First-principles data

Q: What does HSE06 on r2SCAN geometries give for an O atom (bonded to 3 Ga; 3.79 Å from the defect) at interstitial H (charge -1; as a hydroxyl; nearest metals Zn at 2.3 Å, Ga at 2.3 Å, Ga at 2.4 Å, Ga at 2.7 Å and Ga at 3.0 Å) in non-crystalline Ga-Zn oxide of metal composition Ga:Zn = 5:1 (remark: such values missed their lab check; a learned potential made the glass; metals trap two of the electrons; includes a lasting rearrangement of the glass)?
A: The quadrupole coupling C_Q of ¹⁷O is 4.21 MHz.

Task: estimate the r2SCAN ΔSCF on HSE06 geometries result for an O atom (bonded to 1 Ga at 1.88 Å and 3 Zn at 2.02 to 2.17 Å; 5.0 Å from the defect's centre; 5.8 Å into the amorphous InGaZn4O7 from the other interface) at an O vacancy (charge 0; 5.5 Å into the amorphous InGaZn4O7 from the interface) in a stack of amorphous HfO2 on amorphous InGaZn4O7 (remark: atoms' shifts narrowly missed their lab check; one small model of the interface).
Answer: core-level O 1s binding-energy shift (relative to the mean line inside the amorphous InGaZn4O7 without the defect) 0.15 eV